Simulation summary

When Si2Ge3C [Imm2] (+1% biaxial strain in the (001) plane) is calculated with GFN1-xTB (tight binding), the volume per atom is 20 A^3/atom.

When C1 Ga2 O1 [P$\bar{4}$m2, #115] is calculated with SCAN+rVV10, the volume per atom is 12 A^3/atom.

We ran PET-OMat-S (machine-learned potential) on Bi1 Br2 I4 In1 K2 [P1, #1] and found that its volume per atom is 46 A^3/atom.

When Ag1 Au2 Y1 [I4/mmm, #139] is calculated with DFT (r2SCAN), the volume per atom is 20 A^3/atom.